Simulation summary

Crystal & Case & Functional & Remark & Result \\
\hline
gas-phase reaction of SiF2(CH3)(N(CH3)2) with HF giving SiF3N(CH3)2 and CH4 & - & PW6B95-D3(BJ)//ωB97X-D3(BJ) & the same calculation in ωB97M-V missed its lab check on activation energies & activation enthalpy at 298 K relative to the separated reactants on the singlet surface 123.4 kJ/mol \\
the gas-phase ligand exchange SnCl2 + GeH4 → SnHCl + GeH3Cl & - & ωB97M-V//ωB97X-D3(BJ) & not checked against measurements & activation enthalpy at 298 K relative to the separated reactants on the singlet surface 93.3 kJ/mol \\
the gas-phase protolysis Ru(acac)2(CO)2 + H2O2 → Ru(acac)(OOH)(CO)2 + Hacac & Hacac: acetylacetone (enol), acac: acetylacetonate & r2SCAN-D4//ωB97X-D3(BJ) & the same calculation in ωB97M-V missed its lab check on activation energies; the saddle lies below the separated products; part of the path wasn't followed, so the barrier may be higher & activation enthalpy at 298 K relative to the separated reactants on the singlet surface 10.0 kJ/mol \\
reaction of Hf(OH)3I with H2O to form Hf(OH)4 and HI in the gas phase & - & r2SCAN-D4//ωB97X-D3(BJ) & the same calculation in ωB97M-V missed its lab check on activation energies; the saddle lies below the separated products & activation enthalpy at 298 K relative to the separated reactants on the singlet surface 7.2 kJ/mol \\
reaction of SiBr3NH2 with NH3 to form SiBr2(NH2)2 and HBr in the gas phase & - & PW6B95-D3(BJ)//ωB97X-D3(BJ) & the same calculation in ωB97M-V missed its lab check on activation energies & activation enthalpy at 298 K relative to the separated reactants on the singlet surface 15.9 kJ/mol \\
the gas-phase protolysis TaF5 + HBr → TaBrF4 + HF & - & PBE0-D3(BJ)//ωB97X-D3(BJ) & the same calculation in ωB97M-V missed its lab check on activation energies; the saddle lies below the separated products & activation enthalpy at 298 K relative to the separated reactants on the singlet surface 15.5 kJ/mol \\
gas-phase reaction of Ir(acac)(CO)2 with GeH4 to give IrH(CO)2 and GeH3OC(CH3)(CHC(CH3)(O)) by ligand exchange & acac: acetylacetonate & ωB97M-V//ωB97X-D3(BJ) & not checked against measurements; the saddle lies below the separated products & activation enthalpy at 298 K relative to the separated reactants on the singlet surface 127.6 kJ/mol \\
reaction of MoOCl3 with N2H4 to form MoO(NH2NH)Cl2 and HCl in the gas phase & - & ωB97M-V//ωB97X-D3(BJ) & this method missed its lab check on activation energies & H(TS) − H(separated reactants) at 298 K on the doublet (S = 1/2) surface -29.7 kJ/mol \\